Calculations on Ni9Mg2Pr (R-3m, No. 166) with r²SCAN yield a volumetric mass density of 7.45 g/cm3, a formation energy with respect to competing phases of 4 meV/atom and a DOS at E_F of 0.68 per eV per atom.
With r²SCAN+U+rVV10, we obtain for Mn7MgBa16I48 (P-1, No. 2) a bulk modulus K of 21 GPa.
With r²SCAN+rVV10, we obtain for AgSbSe (C2/m, No. 12) a calculated band gap of 0.00 eV.
With r²SCAN, we obtain for Rh8Sr7NaTe8O48 (C2, No. 5) a bulk modulus K of 97 GPa.